Within r2SCAN-L, tetragonal NaCaAsO4 (space group #82) is found to have a ΔH_f of -2.09 eV/atom.

trigonal Na2CdSe2 (space group #156) was studied in PET-OMAD-S (machine-learned potential), where its ΔH_f equals -0.84 eV/atom.

rhombohedral CrGeS2 (space group #166) was studied in GGA-PBEsol (remark: not the ground state), where its ΔH_f equals -0.38 eV/atom.

Within GGA-PBEsol, tetragonal Pt3Si (space group #140) is found to have a ΔH_f of -0.53 eV/atom. Experiment gives Pt3Si (phase not stated) a formation enthalpy of -211 kJ/mol (298 K).

Within SCAN, orthorhombic Hg3S2Se (space group #44) (remark: doubtful: it includes the strain energy of another functional's geometry) is found to have a ΔH_f of -0.17 eV/atom.

LiSbS2 (space group Pnma) was studied in HSE06+D3(BJ), where its ΔH_f equals -0.87 eV/atom.

Within r²SCAN, monoclinic H2Pb2SOI2 (space group #8) (remark: doubtful: it includes the strain energy of another functional's geometry) is found to have a ΔH_f of -0.80 eV/atom.

Mn2RhGe (space group P4/mmm) was studied in r2SCAN+rVV10, where its ΔH_f equals -0.37 eV/atom.